We ran r2SCAN+rVV10 on FeSe (P4/nmm) (spin-unpolarized) and found that its enthalpy of formation is 0.0 eV atom⁻¹. Experiment gives FeSe (P4/nmm) a formation enthalpy of -75.3 kJ/mol (298 K).